Task: estimate the LC-ωPBE-D3(BJ)/SMD//B3LYP-D4 result for the aqueous oxidation of the Si-Si bond of Si(SiH3)2(OH)-SiH3 (a cluster model of silicon) by H2O2 with HCl (3 further explicit waters, etchant at 1 mol/L, its parts already together, multistep oxidation) (remark: this method missed its lab check).
Answer: G(reactant complex) − G(separated reactants) at 25 °C 18.9 kJ mol⁻¹, relative Gibbs energy of TS1 (Si-O bond forming and H transfer, 25 °C, separated reactants taken as zero) 106.9 kJ mol⁻¹, free energy ΔG of the reaction intermediate referenced to infinitely separated reactants (adduct, 25 °C) 105.1 kJ mol⁻¹, relative Gibbs energy of TS2 at 25 °C (forming Si–O, breaking Si–Si and O–O, 2 H transfers, separated reactants = 0) 135.4 kJ mol⁻¹ and product-complex free energy at 25 °C, referenced to the free reactants -502.7 kJ mol⁻¹

Task: estimate the r2SCAN-D4/SMD//B3LYP-D4 result for Si–N bond scission by aqueous HF/H3PO4 in the SiN_x model cluster Si(OH)3-NHSiH3 (3 further explicit waters, etchant at 1 mol/L, its parts already together, associative path) (remark: this method missed its lab check).
Answer: G(reactant complex) − G(separated reactants) at 25 °C 17.0 kJ mol⁻¹, first transition-state free energy referenced to the reactants at infinite separation (silicon–fluorine bond formation, 25 °C) 34.6 kJ mol⁻¹, free energy ΔG of the reaction intermediate referenced to infinitely separated reactants (adduct, 25 °C) -14.0 kJ mol⁻¹ and product-complex free energy at 25 °C, referenced to the free reactants -58.8 kJ mol⁻¹

Q: What does LC-ωPBE-D3(BJ)/SMD//B3LYP-D4 give for the aqueous oxidation of the In-As bond of In(OH)2(H2O)-AsH2 (a cluster model of InAs) by H2O2 with H3O⁺ (3 further explicit waters, etchant at 1 mol/L, its parts already together, multistep oxidation) (remark: this method missed its lab check; includes the metal's uptake of water; the metal may hold too few waters)?
A: The G(reactant complex) − G(separated reactants) at 25 °C is -54.3 kJ mol⁻¹, the Gibbs energy of the first transition state relative to the separated reactants (As-O forms, O-O breaks and 2 H transfers, 25 °C) is 84.0 kJ/mol, the Gibbs energy of the first intermediate relative to the separated reactants (with the bond whole and no new group other than water on the metal after the oxidant has split, 25 °C) is -318.4 kJ/mol, the Gibbs free energy of TS2 (2 H transfers) relative to the separated reactants at 25 °C is -314.8 kJ mol⁻¹, the Gibbs energy of the second intermediate relative to the separated reactants (with the bond whole and no new group other than water on the metal after the oxidant has split, 25 °C) is -336.8 kJ/mol and the ΔG‡ for In-O bond formation via TS3 measured from the separated reactants at 25 °C is -321.6 kJ mol⁻¹.

Task: estimate the PBE0-D3(BJ)/SMD//B3LYP-D4 result for the aqueous cleavage of the Ge-Ge bond of Ge(GeH3)(OH)2-GeH3 (a cluster model of germanium) by F⁻ with NH4⁺ (3 further explicit waters, etchant at 1 mol/L, its parts already together, associative path) (remark: this method missed its lab check).
Answer: G(reactant complex) − G(separated reactants) at 25 °C 13.9 kJ mol⁻¹, first transition-state free energy referenced to the reactants at infinite separation (germanium–fluorine bond formation, 25 °C) 47.4 kJ mol⁻¹, G(first intermediate, adduct) − G(separated reactants) at 25 °C 40.6 kJ mol⁻¹, relative Gibbs energy of TS2 (Ge-Ge cleavage, 25 °C, separated reactants = 0) 108.7 kJ mol⁻¹, Gibbs energy of the 2nd intermediate with respect to the infinitely separated reactants at 25 °C (bond ruptured, new group attached to the centre) 99.0 kJ mol⁻¹ and ΔG(TS3, H transfer) vs. separated reactants at 25 °C 111.1 kJ mol⁻¹

Task: estimate the ωB97M-V/SMD//B3LYP-D4 result for the aqueous cleavage of the Si-H bond of Si-H on the dimer of a nine-atom cage cut from Si(100) and capped with H (a cluster model of silicon) by HF (3 further explicit waters, etchant at 1 mol/L, direct path with no adduct) (remark: this method missed its lab check).
Answer: G(reactant complex) − G(separated reactants) at 25 °C 27.9 kJ mol⁻¹, Gibbs energy of the activated complex minus that of the isolated reactants at 25 °C (Si–F formation and Si–H rupture with 3-fold hydrogen transfer) 122.2 kJ mol⁻¹ and product-complex free energy at 25 °C, referenced to the free reactants -22.8 kJ mol⁻¹

Task: estimate the ωB97M-V/C-PCM//B3LYP-D4 result for the aqueous Si(OH)3-OSiF3 + HF reaction (Si–O cleavage, SiO2 cluster model) (3 further explicit waters, etchant at 1 mol/L, associative path) (remark: this method missed its lab check).
Answer: G(reactant complex) − G(separated reactants) at 25 °C 26.7 kJ mol⁻¹, free energy of TS1 with respect to the isolated reactants at 25 °C (Si–F formation with 2 H transfers) 50.4 kJ mol⁻¹, free energy ΔG of the reaction intermediate referenced to infinitely separated reactants (adduct, 25 °C) 27.7 kJ mol⁻¹, ΔG‡ of the second TS (Si–O scission with H transfer, 25 °C) measured from the separated reactants 51.1 kJ mol⁻¹ and product-complex free energy at 25 °C, referenced to the free reactants 7.6 kJ mol⁻¹

Q: What does ωB97M-V/C-PCM//B3LYP-D4 give for the aqueous cleavage of the Hf-O bond of Hf(OH)3-OAl(OH)2(H2O) (a cluster model of doped or mixed HfO2) by HCl (3 further explicit waters, etchant at 1 mol/L, its parts already together, a path on which the metal first binds the new group) (remark: this method missed its lab check; includes the metal's uptake of water; the metal may hold too few waters; forms with a further bridge, which can be much lower, were left out)?
A: The G(reactant complex) − G(separated reactants) at 25 °C is -130.8 kJ mol⁻¹, the first transition-state free energy referenced to the reactants at infinite separation (hafnium–chlorine bond formation, 25 °C) is -102.1 kJ mol⁻¹, the free energy at 25 °C of the intermediate with the bond unbroken and a new non-aqua ligand on the metal centre, relative to the isolated reactants is -140.2 kJ mol⁻¹, the G(TS2) − G(separated reactants) for the Hf–O bond-breaking step at 25 °C is -80.2 kJ mol⁻¹ and the product-complex free energy at 25 °C, referenced to the free reactants is -131.4 kJ mol⁻¹.

Q: What does r2SCAN-D4/SMD//B3LYP-D4 give for the reaction Si(OH)3-SiH2OH + H2O (Si-Si cleavage, aqueous, Si cluster model) (3 further explicit waters, in pure water, associative path) (remark: this method missed its lab check)?
A: The G(reactant complex) − G(separated reactants) at 25 °C is -4.5 kJ mol⁻¹, the G(first intermediate, adduct) − G(separated reactants) at 25 °C is 73.1 kJ mol⁻¹, the ΔG(separated reactants → adduct Int2) at 25 °C is 42.5 kJ mol⁻¹, the Gibbs energy of the third transition state relative to the separated reactants (Si-Si breaks and H transfer, 25 °C) is 98.9 kJ/mol, the free-energy change for forming the third intermediate (cleaved bond, new group at the reaction centre) from the separated reactants at 25 °C is 57.3 kJ mol⁻¹ and the Gibbs free energy of the fourth transition state (3 H transfers) relative to the separated reactants at 25 °C is 54.0 kJ mol⁻¹.